According to optB86b-vdW, VSn₂ intermetallic (P6₂22) (remark: doubtful: it includes the strain energy of another functional's geometry) has an E_form of 0.10 eV/atom.
According to PBEsol, the indium gold antimonide InAuSb₂ (P3m1) has an E_form of 0.11 eV/atom.
According to rSCAN, the ruthenium iridium oxide RuIr₃O₈ (R3̄) (remark: doubtful: it includes the strain energy of another functional's geometry) has an E_form of -0.94 eV/atom.
At the LDA level, LaVSe₂Te₂ (P6̄m2) (remark: doubtful: it includes the strain energy of another functional's geometry) shows an E_form of -0.67 eV/atom.
According to rSCAN, In₈P₃As₅ (Pm) (remark: doubtful: it includes the strain energy of another functional's geometry) has an E_form of -0.37 eV/atom.
At the PBEsol level, PtSi2C2Sn (Imm2) (remark: doubtful: it includes the strain energy of another functional's geometry) shows an E_form of -0.04 eV/atom.
At the PBE level, NbWSSe₃ (P3m1) (remark: doubtful: it includes the strain energy of another functional's geometry) shows an E_form of -0.73 eV/atom.
According to LDA, the lithium iron cobalt sulfide Li₄Fe₃CoS₈ (R3̄m) (remark: doubtful: it includes the strain energy of another functional's geometry) has an E_form of -0.88 eV/atom.
At the PET-OMat-S (machine-learned potential) level, CoPdB (Ima2) shows an E_form of -0.04 eV/atom.
According to PBE, Hf₄Nb₃ intermetallic (Imm2) has an E_form of 0.18 eV/atom.
At the PBE level, the molybdenum iron gallium carbide Mo₃Fe₃Ga₂C₂ (P4̄m2) shows an E_form of 0.03 eV/atom.
According to PBEsol, the potassium bismuth zirconium oxide KBiZr₂O₆ (P4/mmm) has an E_form of -2.60 eV/atom.
According to LDA, Ir₃NiGeSi₃ (Pm) (remark: doubtful: it includes the strain energy of another functional's geometry) has an E_form of -0.59 eV/atom.
According to PBE+U, Sr8CaEuSi6 (I4/m) has an E_form of -0.41 eV/atom.
According to PBE, RhCo intermetallic (R3̄m) (remark: doubtful: it includes the strain energy of another functional's geometry) has an E_form of 0.09 eV/atom.
At the PBE level, NbSi₇C₄Ge₄ (P3m1) (remark: doubtful: it includes the strain energy of another functional's geometry) shows an E_form of 0.22 eV/atom.